First-principles data

At the PBEsol ΔSCF on r2SCAN+rVV10 geometries level, a surface Zn atom (bonded to 4 O; 1.2 Å below the adsorbate-free surface's top heavy atom; one of 4 alike) beside reacted SiH2Cl2 (split into ClH2Si (on O) and Cl (on Zn)) on hydroxylated (0001) slab of wurtzite ZnO (bridging OH: 5.6 nm⁻²) (coverage 0.92 × 10¹⁴ cm⁻²) (remark: its lab check passed, but had no case like this; the slab has an unscreened polarization field; the slab's own field lowers the top's lines by roughly 0.2 eV against the substrate's; its calibration, in a metal, may not carry over; other products may be lower) shows a core-level Zn 2p3/2 binding energy (from the vacuum level of the adsorbate-free surface, calibrated to one measured line) of 1024.35 eV.